{"formula": "PdSi", "sg": "Pnma", "case": "free-standing 0.17 nm thick (010) film, 1 atomic layer, 300 K, current along [001]", "xc": "PBEsol on rescaled r2SCAN geometries", "remark": "not checked against measurements; as cut, the layer is separate chains rather than a bonded sheet; partly reconstructed from the ideal cut", "width-normalized ballistic conductance [G₀/nm]": 2.23, "Sharvin conductance per unit cross section GSh/A [×10¹⁵ S/m²]": 1.01, "bulk-normalized ballistic conductance per area": 2.17, "(σ/τ)/(σ/τ)_bulk at equal constant τ": 1.13}
{"formula": "TaAs", "sg": "I41md", "case": "free-standing 2.93 nm thick (001) film, 20 atomic layers, unlike faces with the top one Ta-terminated, 300 K, current along the more conductive in-plane <100> axis", "xc": "PBEsol on rescaled r2SCAN geometries", "remark": "not checked against measurements", "width-normalized ballistic conductance [G₀/nm]": 9.32, "Sharvin conductance per unit cross section GSh/A [×10¹⁵ S/m²]": 0.248, "bulk-normalized ballistic conductance per area": 6.12, "(σ/τ)/(σ/τ)_bulk at equal constant τ": 4.37, "percentage of ballistic conductance carried by majority-spin electrons [%]": 52}
{"formula": "TaN", "sg": "#187", "case": "suspended (0001)-oriented film, 0.72 nm in thickness,, 5-atomic-layer slab, Ta termination on both surfaces, ordered H overlayer adsorbed on the upper one at a coverage of 6.7 atoms/nm², 300 K, current ∥ [11-20]", "xc": "r²SCAN", "remark": "not checked against measurements; magnetic here, unlike the bulk, perhaps spuriously; functionals differ widely on its moments; not relaxed again in its lowest spin state; another spin state competes", "width-normalized ballistic conductance at ΔEF = -0.2 eV [G₀/nm]": 5.49, "width-normalized ballistic conductance at ΔEF = -0.1 eV [G₀/nm]": 4.74, "width-normalized ballistic conductance at ΔEF = +0.1 eV [G₀/nm]": 3.00, "width-normalized ballistic conductance at ΔEF = +0.2 eV [G₀/nm]": 2.57}
{"formula": "Pt2Si", "sg": "#139", "case": "suspended (001)-oriented film, 0.4 nm in thickness,, thickness 3 atomic layers, two Si-terminated surfaces, T = 300 K, I ∥ [110]", "xc": "PBEsol on rescaled r2SCAN geometries", "remark": "not checked against measurements", "width-normalized ballistic conductance at ΔEF = -0.2 eV [G₀/nm]": 1.68, "width-normalized ballistic conductance at ΔEF = -0.1 eV [G₀/nm]": 1.49, "width-normalized ballistic conductance at ΔEF = +0.1 eV [G₀/nm]": 1.60, "width-normalized ballistic conductance at ΔEF = +0.2 eV [G₀/nm]": 1.64}